Q: What does HSE06 give for BaSr2AlO4F in I4/mcm?
A: The electron effective mass is 0.38 m_e.

Q: What does HSE06 give for La6AgAuO12 in C2/m, #12 (-1.5% (001) biaxial strain)?
A: The calculated E_g (direct) is 2.694 eV, the E_strain is 6.147 meV/atom and the avg. in-plane stress (+ = tension) is -4.007 GPa.